rhombohedral Ge5SSe3Te [#160], +0.5% biaxial strain in the (0001) plane
functional: LDA
remark: doubtful: it relaxed to a cell whose proportions differ from the given one's by over 8%
strain-induced change in total energy: 0.397 meV per atom
average in-plane normal stress (+ tensile, − compressive): 0.573 GPa

triclinic SrCuAgGeS3Se [#1], at 4 GPa
functional: PBEsol
remark: without LO-TO splitting
highest phonon wavenumber at q = 0 (without LO–TO splitting): 404 cm-1

orthorhombic CoBiS [#31], +0.75% biaxial strain in the (010) plane
functional: PBEsol
minimum optical phonon frequency ω_min at the Γ point (imaginary modes negative): 83.90 cm-1

SrCuH3 [Cmc21], at 10 GPa
functional: HSE06
computed direct band gap: 2.398 eV